First-principles data

SevenNet-0 (machine-learned potential) gives Hg₃S₂Se [No. 160] an isotropic shear modulus μ (Hill approximation) of 11.48 GPa, a Young's modulus (Voigt–Reuss–Hill average) of 31.78 GPa, a single-crystal elastic constant C11 of 61.94 GPa, a single-crystal elastic constant C12 of 40.27 GPa, a single-crystal elastic constant C13 of 33.57 GPa and a single-crystal elastic constant C33 of 72.08 GPa. PET-MAD-S 1.6+D3(BJ) (machine-learned potential) gives SrCa₂NSb [No. 123] an isotropic shear modulus μ (Hill approximation) of 48.20 GPa, a Young's modulus (Voigt–Reuss–Hill average) of 113.9 GPa, a single-crystal elastic constant C11 of 132.0 GPa, a single-crystal elastic constant C12 of 32.02 GPa, a single-crystal elastic constant C13 of 20.60 GPa and a single-crystal elastic constant C33 of 126.5 GPa. GGA-PBEsol predicts that NaBaLaCl₆ [No. 143] has an isotropic shear modulus μ (Hill approximation) of 17.16 GPa, a Young's modulus (Voigt–Reuss–Hill average) of 44.50 GPa, a single-crystal elastic constant C11 of 54.74 GPa, a single-crystal elastic constant C12 of 24.05 GPa and a single-crystal elastic constant C13 of 28.43 GPa. GGA-PBEsol gives Y₆Al₂O [No. 225] an isotropic shear modulus μ (Hill approximation) of 42.21 GPa, a Young's modulus (Voigt–Reuss–Hill average) of 104.8 GPa, a single-crystal elastic constant C11 of 115.2 GPa, a single-crystal elastic constant C12 of 43.92 GPa, a single-crystal elastic constant C44 of 47.28 GPa and a Poisson's ratio (Hill) of 0.242. rVV10 predicts that ZrVBr₆ [No. 162] has an isotropic shear modulus μ (Hill approximation) of 8.35 GPa, a Young's modulus (Voigt–Reuss–Hill average) of 21.48 GPa, a single-crystal elastic constant C11 of 27.28 GPa, a single-crystal elastic constant C12 of 7.89 GPa, a single-crystal elastic constant C13 of 6.31 GPa and a single-crystal elastic constant C33 of 64.71 GPa. MACE-MPA-0 (machine-learned potential) gives Be₃Cu₅S₆Se₂ [No. 156] an isotropic shear modulus μ (Hill approximation) of 25.63 GPa, a Young's modulus (Voigt–Reuss–Hill average) of 69.08 GPa, a single-crystal elastic constant C11 of 103.2 GPa, a single-crystal elastic constant C12 of 58.31 GPa, a single-crystal elastic constant C13 of 54.33 GPa and a single-crystal elastic constant C33 of 146.5 GPa. CHGNet 0.3.0 (machine-learned potential) gives CdNb₂O₆ [No. 12] an isotropic shear modulus μ (Hill approximation) of 31.71 GPa, a Young's modulus (Voigt–Reuss–Hill average) of 84.21 GPa, a Poisson's ratio (Hill) of 0.328, an isotropic aggregate VP of 4.883 km/s, an aggregate shear-wave velocity VS of 2.471 km/s and a Debye temperature from elastic constants of 342.1 K. MACE-MPA-0 (machine-learned potential) gives Cs6OTe2 [P-3m1] an isotropic shear modulus μ (Hill approximation) of 5.11 GPa, a Young's modulus (Voigt–Reuss–Hill average) of 13.35 GPa, a single-crystal elastic constant C11 of 23.79 GPa, a single-crystal elastic constant C12 of 9.12 GPa, a single-crystal elastic constant C13 of 6.61 GPa and a single-crystal elastic constant C33 of 15.00 GPa. GGA-PBEsol gives Cs₂CaMnBr₆ [No. 164] an isotropic shear modulus μ (Hill approximation) of 4.36 GPa, a Young's modulus (Voigt–Reuss–Hill average) of 11.58 GPa, a single-crystal elastic constant C11 of 23.61 GPa, a single-crystal elastic constant C12 of 7.86 GPa, a single-crystal elastic constant C13 of 2.63 GPa and a single-crystal elastic constant C33 of 27.82 GPa. MACE-MPA-0 (machine-learned potential) gives Hf₂TaAl [No. 123] an isotropic shear modulus μ (Hill approximation) of 59.72 GPa, a Young's modulus (Voigt–Reuss–Hill average) of 158.4 GPa, a single-crystal elastic constant C11 of 213.9 GPa, a single-crystal elastic constant C12 of 111.8 GPa, a single-crystal elastic constant C13 of 137.3 GPa and a single-crystal elastic constant C33 of 173.1 GPa. PET-MAD-S 1.6 (machine-learned potential) predicts that Cd2AgZn [P4mm] (remark: doubtful: it relaxed to a cell whose proportions differ from the given one's by over 8%) has an isotropic shear modulus μ (Hill approximation) of 9.44 GPa, a Young's modulus (Voigt–Reuss–Hill average) of 27.09 GPa, a single-crystal elastic constant C11 of 84.37 GPa, a single-crystal elastic constant C12 of 66.34 GPa, a single-crystal elastic constant C13 of 64.16 GPa and a single-crystal elastic constant C33 of 71.50 GPa. PET-OMat-S (machine-learned potential) gives Y₂Co₂In [No. 71] an isotropic shear modulus μ (Hill approximation) of 31.00 GPa, a Young's modulus (Voigt–Reuss–Hill average) of 82.91 GPa, a Poisson's ratio (Hill) of 0.337, an isotropic aggregate VP of 4.304 km/s, an aggregate shear-wave velocity VS of 2.133 km/s and a Debye temperature from elastic constants of 262.6 K.